DFT results

With B3LYP-D4/C-PCM, we obtain for the first transition state in the aqueous oxidation of the Si-Si bond of Si(GeH3)(SiH3)(OH)-SiH3 (a cluster model of SiGe) by peracetic acid (3 further explicit waters, etchant at 1 mol/L, multistep oxidation; at this point: Si-O forms and 2 H transfers) a silicon–silicon separation along the bond to the leaving group of 2.354 angstrom, an imag. freq. (abs. value) of 78 cm-1, a Si-O distance (forming bond) of 2.188 angstrom and a forming bond–leaving group bond angle of 82 degrees. Calculations on the third transition state in the aqueous cleavage of the Si-Si bond of SiH(SiH3)(OH)-SiH3 (a cluster model of silicon) by OH⁻ (3 further explicit waters, etchant at 1 mol/L, associative path; at this point: H transfer) with B3LYP-D4/C-PCM yield a silicon–silicon separation along the bond to the leaving group of 4.065 angstrom and an imag. freq. (abs. value) of 1065 cm-1. Calculations on the second transition state in the aqueous oxidation of the Si-Si bond of Si(OH)F2-SiH3 (a cluster model of silicon) by H2O2 (3 further explicit waters, etchant at 1 mol/L, multistep oxidation; at this point: Si-O forms, Si-Si breaks, O-O breaks and H transfer) with B3LYP-D4/C-PCM yield a silicon–silicon separation along the bond to the leaving group of 2.442 angstrom and an imag. freq. (abs. value) of 354 cm-1. With B3LYP-D4/C-PCM, we obtain for the intermediate in the aqueous cleavage of the Si-Si bond of SiH(SiH3)(OH)-SiH3 (a cluster model of silicon) by water (helped by H3PO4) (3 further explicit waters, etchant at 1 mol/L, associative path; at this point: adduct) a silicon–silicon separation along the bond to the leaving group of 2.359 angstrom. Calculations on the third transition state in the aqueous cleavage of the Si-Si bond of SiH2(OH)-SiH3 (a cluster model of silicon) by OH⁻ (3 further explicit waters, etchant at 1 mol/L, associative path; at this point: H transfer) with B3LYP-D4/C-PCM yield a silicon–silicon separation along the bond to the leaving group of 4.008 angstrom and an imag. freq. (abs. value) of 1053 cm-1. With B3LYP-D4/C-PCM, we obtain for the second intermediate in the aqueous cleavage of the Si-Si bond of Si(OH)-Si under the dimer of a nine-atom cage cut from Si(100) and capped with H (a cluster model of silicon) by F⁻ (3 further explicit waters, etchant at 1 mol/L, associative path; at this point: with the bond broken and a new group on the center) a silicon–silicon separation along the bond to the leaving group of 3.955 angstrom, a new Si–F bond length of 1.638 angstrom and an angle between the newly formed bond and the leaving-group bond of 152 degrees. With B3LYP-D4/C-PCM, we obtain for the transition state in the aqueous cleavage of the Si-Si bond of Si(SiH3)F2-SiH3 (a cluster model of silicon) by HF (1 further explicit water, etchant at 1 mol/L, direct path with no adduct; at this point: Si-F forms, Si-Si breaks and 2 H transfers) a silicon–silicon separation along the bond to the leaving group of 2.799 angstrom, an imag. freq. (abs. value) of 141 cm-1, a Si-F distance (forming bond) of 1.636 angstrom and a forming bond–leaving group bond angle of 90 degrees. With B3LYP-D4/C-PCM, we obtain for the third transition state in the aqueous cleavage of the Si-Si bond of Si(OH)-Si under the dimer of a nine-atom cage cut from Si(100) and capped with H (a cluster model of silicon) by OH⁻ (3 further explicit waters, etchant at 1 mol/L, associative path; at this point: H transfer) a silicon–silicon separation along the bond to the leaving group of 3.942 angstrom and an imag. freq. (abs. value) of 1006 cm-1.